Crystal & System & Method & Remark & Energy of the initial state relative to the neutral dangling bond alone, H2 in the gas and a hole at the valence edge of 4H-SiC [eV] \\
\hline
C dangling bond (backed by three Si, a C adatom over a second-layer C) near the interface of nitrided SiO2 on the polar faces of 4H-SiC & 0.5 Å into the amorphous SiO2 from interface 1, the Si face, (0001), of 4H-SiC against nitrided SiO2, total charge +1, reaction: C-H + H on an anion → bare C + H2 & HISS & one path at one site in one model; the bonds that change differ from those named; an end point may not be fully relaxed; the path dips below its start; the reactants have a lower arrangement; the same calculation in HSE06 missed its lab check & -3.17 \\